Q: What does RPBE//r2SCAN+rVV10 give for the reaction Hf* + 4 F* + 3 Sn(acac)2(g) → Hf vacancy + HfF(acac)3(g) + 3 SnF(acac)(g) at a top Hf atom (originally bonded to 6 F; already out on the surface, 6.3 Å from its lattice site) on fluorinated monoclinic HfO2(-111), with 18.3 F per nm² (in a rebuilt form of the surface, 1.31 nm² cell) (remark: r2SCAN+rVV10 missed its lab check on which materials etch; the surface has many rebuilt forms, and lower ones may exist; the surface is metastable, as it has a lower form)?
A: The net reaction energy per atom removed is 0.18 eV.